First-principles data

Formula & Case & Theory & Remark & Number of contacts per unit area between film Mg and electrode Ta atoms [per nm²] & Minimum distance between Mg in the film and Ta in the electrode [angstrom] & Mean contact distance d(Mg_film–Ta_electrode) [angstrom] \\
\hline
hexagonal wurtzite Zn$_{0.67}$Mg$_{0.33}$O(0001) slab between the Ta-terminated (111) surfaces of two TaC electrodes shorted together & 8 cation planes thick, ordered alloy with zigzag chains of the rarer cation, rock-salt TaC strained to fit the film, single domain, at the interface that the polarization points away from & r2SCAN+rVV10 & not checked against measurements; an interface reacted & 11.0 & 3.18 & 3.29 \\